According to RPBE, a regular Si-O bond near the interface of SiO2 on Si(001) (0.7 Å into the amorphous SiO2 from interface 1, total charge 0, reaction: Si-O + NH3 → Si-NH2 + H-O) (remark: one path at one site in one model; the bonds that change differ from those named; not checked against measurements) has an energy of reaction (final minus initial state) of 1.75 eV.
At the r²SCAN level, an O vacancy near the interface of SiO2 on the polar faces of 4H-SiC (model 3) (0.7 Å into the amorphous SiO2 from interface 1, the Si face, (0001), of 4H-SiC against SiO2, total charge 0, reaction: among the atoms of Si-Si + H2, a step that breaks H-H and forms Si-H and Si-H) (remark: one path at one site in one model; not checked against measurements) shows an energy of reaction (final minus initial state) of -1.97 eV.